Calculated properties

Crystal; System; Theory; Remark; (+2/+1) CTL referenced to the VBM of β-Ga2O3 [eV]; (+1/0) CTL referenced to the VBM of β-Ga2O3 [eV]
vacant oxygen site near the boundary between amorphous Al2O3 and the (-201) face of β-phase Ga2O3; 6.0 Å into the β-Ga2O3 from interface 2, at a site bonded to 4 Ga; HISS; "one site in one model; a metastable level in HSE06; the same calculation in HSE06 missed its lab check"; 4.87; 3.50